Calculated properties

DD-PBE0 on HSE06 geometries run on monoclinic HfO2, La–La complex (La(Hf)–La(Hf)), charge -1, spin 1/2, about C1 symmetry, nucleus: Hf with 7 O at 2.06 to 2.20 Å, 2.16 Å from the atom with the most spin (remark: this charge is never the stable one; the isotropic part lacks core polarization) finished: A_iso(¹⁷⁷Hf) = -18.7 MHz, ¹⁷⁷Hf anisotropic hyperfine parameter b (A∥ = a + 2b) = -0.70 MHz
r2SCAN ΔSCF on r2SCAN+rVV10 geometries run on NH2/NH-terminated β-Si3N4(0001) with 6.0 NH2 nm⁻² and 6.0 NH nm⁻², C atom (in a molecule with no bond to the surface; bonded to 3 H and N; one of 6 alike) of intact adsorbed ZrCp(NMe2)3, adsorbed at a surface density of 0.67 × 10¹⁴ per cm² (remark: not checked against measurements) finished: ΔBE(C 1s) relative to C bound to 3 H and N in CpZr(NMe2)3 vapor = -1.01 eV, initial-state part of the C 1s shift (relative to C bonded to 3 H and N in gaseous ZrCp(NMe2)3) = -0.05 eV, ΔE_FS(C 1s) relative to C bonded to 3 H and N in gaseous CpZr(NMe2)3 = -0.96 eV
PBEsol + Kubo-Greenwood run on cubic RhAl (space group #221), random substitution of rhodium by nickel, Rh-site fraction 6%, overall site fraction 2.8/100, no phonons, direction-averaged (remark: the extrapolation to zero broadening is over 20% unsure) finished: ρ_0 = 13.0 μΩ cm, residual electrical resistivity normalized by defect concentration = 4.6 μΩ cm per % of sites
transition-state theory with Eckart tunneling on PW6B95-D3(BJ)//ωB97X-D3(BJ) run on gas-phase reaction GaF3 + PH3 → Ga(PH2)F2 + HF (remark: the same calculation in ωB97M-V missed its lab check on rates) finished: log₁₀ of the rate coefficient in cm³ molecule⁻¹ s⁻¹ at 100 °C in the high-pressure limit = -18.4, log₁₀ of the rate coefficient in cm³ molecule⁻¹ s⁻¹ at 200 °C in the high-pressure limit = -17.3, log₁₀ of the rate coefficient in cm³ molecule⁻¹ s⁻¹ at 300 °C in the high-pressure limit = -16.5, log₁₀ of the rate coefficient in cm³ molecule⁻¹ s⁻¹ at 400 °C in the high-pressure limit = -15.9